When S at the F position (site 4 of 4) in Al2GaF9 (space group Cmmm, no. 65) (1 in 18) is calculated with DFT-PBEsol, the net spin moment of the cell is 1 μB and the largest spin moment on one atom is 0.493 μB. When a neutral Zr vacancy (site 1 of 3) in HfZr3S8 (space group P1) (24-atom cell) is calculated with DFT-PBEsol (remark: doubtful: the moment doesn't fit the electron count, so bands are partly filled on this k-mesh), the net spin moment of the cell is 0.845 μB and the largest spin moment on one atom is 0.264 μB. When a neutral interstitial F atom in iron(III) tellurate (space group P42/mnm, no. 136) (36-atom cell) is calculated with DFT-HSE06 (remark: not the ground state), the net spin moment of the cell is 33 μB and the largest spin moment on one atom is 4.089 μB. We ran DFT-PBEsol on Zn at the B position in MgRbBO3 (space group P63/mmc, no. 194) (1 in 6) (remark: doubtful: the moment doesn't fit the electron count, so bands are partly filled on this k-mesh) and found that its net spin moment of the cell is 0.876 μB and its largest spin moment on one atom is 0.135 μB.